Simulation summary

[MACE-MPA-0 (machine-learned potential)] TiZrSrBaO₆ (F4̄3m) (remark: doubtful: the cell and its end members may not have kept one structure): excess enthalpy over a mechanical mixture of Fm3̄m Ba₂ZrTiO₆ and Fm3̄m Sr₂ZrTiO₆ = 3.945 meV/atom